First-principles data

B4 ZnO, nitrogen-vacancy pair (N_O–V_O), charge +2, spin 1/2, about Cs symmetry, nucleus: Zn with 3 O at 1.95 to 1.97 Å and 1 N at 2.06 Å, 2.06 Å from the atom with the most spin, mean of 2 alike | HSE (remark: the isotropic part lacks core polarization) | smallest-magnitude principal value of the ⁶⁷Zn hyperfine tensor 8.29 MHz | ⁶⁷Zn principal hyperfine coupling constant (intermediate in magnitude) -12.7 MHz | zinc-67 hyperfine interaction along the principal axis of strongest coupling -16.5 MHz